compound & case & method & closest-contact distance between adsorbate H and surface B atoms not bonded to each other [Å] & largest-magnitude change in Ti-N bond length on adsorption (signed) [Å] \\
\hline
Ti(NMe2)4 adsorbed on a free monolayer of h-BN & adsorbed as the whole molecule, 0.74 per square nanometre & r2SCAN+rVV10 & 2.73 & -0.016 \\